DFT results

fcc Cu Σ13 (320)[001] symmetric tilt grain boundary containing C, one solute atom per 0.69 nm² by RPBE (remark: the same calculation in r2SCAN missed its lab check) → min E_seg vs. interstitial solute in bulk Cu (E_seg < 0: segregation favored) -0.50 eV